Computed values

Task: estimate the HISS result for an O vacancy with 2 N in place of 2 O beside it near the interface of amorphous HfO2 on amorphous In2O3 (2.4 Å into the amorphous In2O3 from interface 1) (remark: one site in one model; the glass itself may hold the carrier; a nearby site is lower; a lower state of another sort isn't counted; includes a wider rearrangement of the stack; the same calculation in HSE06 missed its lab check).
Answer: transition level above valence band of amorphous In2O3 (+2/0) 2.13 eV